DFT results

[DFT (r2SCAN)] YScV₂Si₄S₄ [I4mm, No. 107], +1.6% biaxial strain in the (001) plane: lattice constant a = 5.007 Å, lattice constant c = 15.73 Å, density = 4.011 g/cm³, mean distance to the nearest neighbour = 2.576 Å, shortest distance from Si to its first shell of neighbours = 2.489 Å, longest distance from Si to its first shell of neighbours = 2.631 Å
[DFT (r2SCAN)] GeSb₂Se₂Te₂, sheet, -2% uniaxial strain in its plane, at right angles to a shortest lattice vector: calculated smallest direct gap = 0.667 eV
[DFT (r2SCAN)] SnCdBi4Te8, sheet (remark: doubtful): electron affinity = 5.1 eV
[DFT (PBEsol)] BaPbSn₂O₆ [Cm, No. 8] (remark: doubtful: it relaxed to a cell whose proportions differ from the given one's by over 8%): calculated smallest direct gap = 1.748 eV